Computed values

| formula | symmetry | theory | result | measured |
|---|---|---|---|---|
| Mn2PuO6 | Pnnm | r2SCAN+U | NV (300 K) 2.1e+19 per cm³; splitting between the top valence band and the next same-spin band 0.00 eV; splitting between the highest spin-up and highest spin-down valence states 1.26 eV | - |
| intermetallic Rh2ZnGa2 | P4/mbm | r2SCAN | Bader volume averaged over Rh sites 17.5 Å3; Bader volume averaged over Zn sites 13.7 Å3; Bader volume averaged over Ga sites 12.1 Å3 | - |
| sodium indium vanadium bromide Na2InVBr6 | P1 | r2SCAN+U+rVV10 | NN V–Br separation 2.55 Å; NN Na–Br separation 2.88 Å; NN In–Br separation 3.05 Å | - |
| manganese monouranate | Imma | r2SCAN+U | G-modulus 54.0 GPa; Young's modulus 135 GPa; Poisson's ratio σ 0.25; theoretical density 7.57 g/cm³; incompressibility K 87.8 GPa; universal anisotropy index (5G_V/GR + KV/KR − 6) 2.4 | density 7.38 g/cm³ (directly measured, about 2% below X-ray density) |
| gamma′-WCo3 | - | r2SCAN | magnitude of ms(W) with SOC 0.18 Bohr magnetons; magnitude of ms(Co) with SOC 0.49 Bohr magnetons; total ms (with SOC) 1.04 μB per formula unit | - |
| niobium iridium antimonide Nb4Ir5Sb5 | I-4 | r2SCAN shifted to the HSE06 gap | RI at 589 nm (polarization ⊥ c) 5.15; n (E ∥ c, λ = 589 nm) 5.12 | - |
| ordered Hf0.5Zr0.5Al3 | I4mm | r2SCAN | G-modulus 91.2 GPa; Young's modulus 215 GPa; Poisson's ratio σ 0.18; theoretical density 5.26 g/cm³; incompressibility K 112 GPa; universal anisotropy index (5G_V/GR + KV/KR − 6) 0.08 | - |
| intermetallic Ca2Mg2Zn | Cmc2_1 | r2SCAN | worst-axis resistivity scaling figure of merit ρ0 × λ 46.4 ×10⁻¹⁶ Ω m² | - |
| ZrCo2Ge2 | I4/mmm | r2SCAN | d ln μ/d ln V of the magnetic moment μ 4.00; incompressibility K 155 GPa | - |
| intermetallic Ag2Zn2Al | C2/c | r2SCAN | elastic modulus c46 -6.5 GPa | - |
| Er2O2(CN2) | P-3m1 | r2SCAN | N-site Vzz 1.55 ×10²¹ V/m²; EFG asymmetry (N) 0.00; magnitude of CQ(N) 0.765 MHz; highest nuclear quadrupole resonance frequency of nitrogen 0.573 MHz | - |
| rubidium barium indium phosphide RbBaInP2 | C2/m | r2SCAN+rVV10 | mh* along b 0.22 m_0; hole effective mass at 8 degrees from the crystallographic a direction 1.7 m_0; mh* (8° from c*) 22 m_0 | - |